When a Zn atom (bonded to 4 O; 3.52 Å from the defect) at an O vacancy holding two H (charge +2; as one H on metal and a hydroxyl; the missing O was bonded to 1 In and 2 Zn; nearest metals Zn at 1.7 Å, In at 2.1 Å, Zn at 2.5 Å, In at 3.4 Å and In at 3.5 Å) in In-Zn-O in the amorphous phase (In:Zn at. ratio 2:1) is calculated with r²SCAN (remark: such values missed their lab check; a learned potential made the glass; the sign means little, as η is near 1), the quadrupole coupling C_Q of ⁶⁷Zn is -16.7 MHz and the field-gradient asymmetry η is 1. We ran HSE06 ΔSCF on r²SCAN+rVV10 geometries on a C atom (in a molecule with no bond to the surface; bonded to 3 H and O) of intact adsorbed SiMe3(OMe) on hydroxylated α-Al2O3(0001) (15.3 bridging OH/nm²) (surface coverage 0.73 nm⁻²) (remark: not checked against measurements) and found that its core-level C 1s binding-energy shift (relative to C bonded to 3 H and O in gaseous SiMe3(OMe)) is -0.96 eV.